Computed values

Within PBEsol on HSE06 geometries, B on Hf's site in monoclinic HfO2 (P21/c) (charge 0, spin 1/2, about C1 symmetry, nucleus: Hf with 7 O at 2.03 to 2.25 Å, 4.22 Å from the atom with the most spin) is found to have a Voronoi atomic spin population ρ of 0.009 electrons.

Within DFT-HSE06, an interstitial C atom neighboring substitutional Au in diamond cubic silicon (charge -2, spin 1/2, about Cs symmetry, nucleus: Au with 5 Si at 2.42 to 2.52 Å, part of the defect, 3.48 Å from the atom with the most spin) is found to have a Voronoi atomic spin population ρ of 0.007 electrons, a p contribution to the site's PAW-sphere spin magnetisation of 0.003 electrons and an integrated d spin density inside the atomic PAW sphere of 0.004 electrons.

Within PBEsol on HSE06 geometries, Si on C's site next to interstitial H in 4H-SiC (P63mc) (4H polytype, charge 0, spin 1/2, on the hexagonal site of C, about Cs symmetry, nucleus: Si with 1 H at 1.66 Å and 4 Si at 2.15 to 2.19 Å, part of the defect, 1.66 Å from the atom with the most spin) (remark: this charge is never the stable one) is found to have a Voronoi atomic spin population ρ of 0.126 electrons.

Within DFT-HSE06, an O self-interstitial in ordered Hf0.5Zr0.5O2 (Pc) (polar orthorhombic phase, Hf and Zr in alternate (001) planes, charge -1, spin 1/2, about C1 symmetry, nucleus: Hf with 8 O at 2.05 to 2.33 Å, 4.32 Å from the atom with the most spin) (remark: this charge is never the stable one) is found to have a Voronoi atomic spin population ρ of 0.017 electrons, a p contribution to the site's PAW-sphere spin magnetisation of 0.002 electrons and an integrated d spin density inside the atomic PAW sphere of 0.014 electrons.

A P substitutional on Si neighboring a B substitutional on Si in β-silicon nitride (charge +1, spin 1/2, about C1 symmetry, nucleus: Si with 4 N at 1.71 to 1.82 Å, 1.82 Å from the atom with the most spin) was studied in DD-PBE0 on HSE06 geometries, where its Voronoi atomic spin population ρ equals 0.001 electrons.

An As substitutional on Si neighboring an As substitutional on Si in quartz (silica) (P3221) (charge +1, spin 1/2, about C1 symmetry, nucleus: Si with 4 O at 1.61 to 1.64 Å, 3.19 Å from the atom with the most spin) was studied in DD-PBE0 on HSE06 geometries (remark: this charge is never the stable one), where its Voronoi atomic spin population ρ equals 0.008 electrons.

Within r2SCAN on HSE06 geometries, a Cu substitutional on Si in zinc-blende Si0.5Ge0.5 (an ordered alloy, charge 0, spin 1/2, about Cs symmetry, nucleus: Si with 4 Ge at 2.40 to 2.41 Å, 2.4 Å from the atom with the most spin) (remark: not the lowest state that a search found; not HSE06's ground state; probably depends on the cell's size; a mean over unlike nuclei or directions; sensitive to the k-mesh) is found to have a Voronoi atomic spin population ρ of 0.032 electrons.

An O self-interstitial in hexagonal lanthanum oxide (P-3m1) (charge +1, spin 1/2, about Ci symmetry, nucleus: La with 7 O at 2.29 to 2.73 Å, 2.58 Å from the atom with the most spin, mean of 2 alike) was studied in r2SCAN on HSE06 geometries (remark: this charge is never the stable one), where its Voronoi atomic spin population ρ equals -0.002 electrons.

A Mg substitutional on Sn in tetragonal rutile tin dioxide (charge +1, spin 3/2, about Cs symmetry, nucleus: Sn with 6 O at 2.02 to 2.08 Å, 3.61 Å from the atom with the most spin, mean of 2 alike) was studied in PBEsol on HSE06 geometries (remark: a lower, rearranged state exists; the ground state is unsure; not a gapped ground state in this method), where its Voronoi atomic spin population ρ equals -0.002 electrons.

Within DFT-HSE06, a Fe substitutional on Zr in monoclinic zirconia (charge -1, spin 5/2, about C1 symmetry, nucleus: Fe with 6 O at 1.96 to 2.34 Å, part of the defect and with the most spin) is found to have a Voronoi atomic spin population ρ of 4.309 electrons, an integrated s spin density inside the atomic PAW sphere of 0.013 electrons, a p contribution to the site's PAW-sphere spin magnetisation of 0.024 electrons and an integrated d spin density inside the atomic PAW sphere of 4.219 electrons.

An interstitial H atom neighboring a Fe substitutional on Ga in wurtzite gallium nitride (P63mc) (charge 0, spin 2, about Cs symmetry, nucleus: Fe with 1 H at 1.87 Å and 3 N at 1.93 to 1.94 Å, part of the defect and with the most spin) was studied in r2SCAN on HSE06 geometries, where its Voronoi atomic spin population ρ equals 3.472 electrons.

Within DFT-HSE06, an oxygen divacancy in hafnon (hafnium silicate) (charge +1, spin 1/2, about C2v symmetry, nucleus: Si with 2 O at 1.66 Å, with the most spin) is found to have a Voronoi atomic spin population ρ of 0.406 electrons, an integrated s spin density inside the atomic PAW sphere of -0.003 electrons, a p contribution to the site's PAW-sphere spin magnetisation of 0.097 electrons and an integrated d spin density inside the atomic PAW sphere of 0.010 electrons.